Simulation summary

Crystal; Symmetry; Theory; Remark; Mixing enthalpy with respect to P42/nmc HfO2 and P42/nmc TiO2 [meV per atom]
ordered Hf0.25Ti0.75O2; I-42m; PBEsol; doubtful: the cell and its end members may not have kept one structure; -8.655
Hf3TiO8; I-42m; WC; doubtful: it includes the strain energy of another functional's geometry; -27.48